Task: estimate the r2SCAN result for Mg3Ag2Au2 (space group C2/m).
Answer: 4d orbital population per Ag atom (occupied states) 9.9, DOS-weighted average of E − E_F over occupied Ag 4d states -5.09 eV, 5d orbital population per Au atom (occupied states) 9.8 and DOS-weighted average of E − E_F over occupied Au 5d states -5.03 eV